First-principles data

When BCl adsorbed on the Mo (110) facet is calculated with RPBE//rev-vdW-DF2 (remark: the same calculation in rev-vdW-DF2 missed its lab check), the formation energy (against BH3(g), HCl(g) and H2(g)) is -1.97 eV.
We ran rev-vdW-DF2 on CHCC(C)CC adsorbed on the Ru (10-11) facet (remark: this method missed its lab check) and found that its formation energy (against CH4(g) and H2(g)) is 7.16 eV.
When F_i in a-InGaZnO4 (quench rate 270 K/ps) (fluoride bridging three In atoms when the charge is -1, In–F bonds 2.15 Å, 2.16 Å and 2.55 Å long, E_F at the conduction band bottom, F chemical potential taken from ½F2) is calculated with HSE06 (remark: a learned potential made the glass; not checked against measurements; one site in one model), the formation energy (charge -1) is -3.53 eV.